Computed values

r²SCAN gives the neutral point defect Te_{Cd} (next to 4 S) in ZnCd3S2Te2 [Pmm2] (32-atom host supercell, chemical potentials taken from the elemental phases) an E_f of 3.53 eV.
r²SCAN gives a neutral Pt vacancy in ScHfPtPd [F-43m] (32-atom cell, from the pure elements) an E_f of 3.28 eV.
MACE-MPA-0 (machine-learned potential) predicts that the neutral point defect V_{Ni} (site 2 of 5) in Ni5Pt2Co2Fe3 [Pmm2] (48-atom host supercell, chemical potentials taken from the elemental phases) has an E_f of 1.70 eV.
rVV10 gives a neutral Sb-on-S antisite (6-fold site) in Bi2Sb4S2Te7 [P3m1] (45-atom cell, from the pure elements) an E_f of 1.73 eV.
r²SCAN gives the neutral point defect V_{Sc} (site 1 of 3) in scandium(III) sulfide [R-3] (30-atom cell, S-rich growth conditions) (remark: doubtful: a missing or small moment may come from starting with too little spin, or none) an E_f of 3.73 eV.
HSE predicts that the neutral point defect V_{Rh} (site 3 of 3) in Rh9La2Sr [R-3m] (36-atom host supercell, chemical potentials taken from the elemental phases) (remark: doubtful: it includes the strain energy of another functional's geometry) has an E_f of 1.80 eV.
GGA-PBEsol predicts that the neutral point defect V_{Si} (3-fold site) in Cu4La2CaSi4 [Immm] (33-atom host supercell, chemical potentials taken from the elemental phases) has an E_f of 2.35 eV.
optB88-vdW predicts that the neutral point defect Pd_{Zr} (next to 5 Ge, 6 Pd and 4 Zr) in PdZrGe [P2_1/m] (36-atom host supercell, chemical potentials taken from the elemental phases) (remark: doubtful: it includes the strain energy of another functional's geometry) has an E_f of 1.86 eV.
GGA-PBEsol predicts that the neutral point defect V_{Li} (site 1 of 2) in AlTlLi2Se4 [I-4] (32-atom host supercell, chemical potentials taken from the elemental phases) has an E_f of 3.30 eV.
r²SCAN gives a neutral Rb vacancy (4-fold site) in Rb4IrO4 [C2/m] (36-atom cell, from the pure elements) an E_f of 1.80 eV.
LDA predicts that a neutral I vacancy (site 2 of 2) in CuGaCl2I2 [P1] (36-atom cell, from the pure elements) (remark: doubtful: it includes the strain energy of another functional's geometry) has an E_f of 2.72 eV.
HSE predicts that the neutral point defect In_{i} in In5AgLa [P4/mmm] (28-atom host supercell, chemical potentials taken from the elemental phases) (remark: doubtful: it includes the strain energy of another functional's geometry) has an E_f of 0.69 eV.